Calculated properties

Within LC-ωPBE-D3(BJ)/SMD//B3LYP-D4, the rupture of the Zr–O linkage of Zr(OH)3–OSi(OH)3 (a molecular model of zirconium silicate) on reaction with H3PO4 in water (1 M etchant, 3 more waters treated explicitly, bond from the metal to the incoming group forms first) (remark: this method missed its lab check; includes the metal's uptake of water; the metal may hold too few waters; forms with a further bridge, which can be much lower, were left out) is found to have a Gibbs energy of the product complex relative to the separated reactants (25 °C) of -59.3 kJ/mol. the reaction of neutral HF with SiF3-CH2NH2 in water that breaks the Si-C bond (cluster model of an as-made or post-plasma low-k film) (3 added explicit waters, c(etchant) = 1 mol/L, along the associative path) was studied in LC-ωPBE-D3(BJ)/SMD//B3LYP-D4 (remark: this method missed its lab check), where its Gibbs energy of the product complex relative to the separated reactants (25 °C) equals -172.9 kJ/mol. Within LC-ωPBE-D3(BJ)/SMD//B3LYP-D4, the aqueous cleavage of the Si-O bond of Si(OH)3-OAs(OH)2 (a cluster model of arsenic-doped oxide) by HF with HCl (microsolvated by 3 additional H2O, c(preassociated etchant) = 1 mol/L, associative path) (remark: this method missed its lab check) is found to have a Gibbs energy of the product complex relative to the separated reactants (25 °C) of -7.7 kJ/mol. Within PBE0-D3(BJ)/SMD//B3LYP-D4, the breaking of the Si-O bond in a cluster model of SiO2, SiF3-OSiF3, on reaction with H3PO4 in the aqueous phase (3 added explicit waters, c(etchant) = 1 mol/L, along the associative path) (remark: this method missed its lab check) is found to have a Gibbs energy of the product complex relative to the separated reactants (25 °C) of 19.8 kJ/mol. Within ωB97M-V/C-PCM//B3LYP-D4, the aqueous cleavage of the Si-O bond of Si(OH)3-OH by HF with H3O⁺ (3 further explicit waters, etchant at 1 mol/L, its parts already together, associative path) (remark: this method missed its lab check) is found to have a Gibbs energy of the product complex relative to the separated reactants (25 °C) of -12.6 kJ/mol.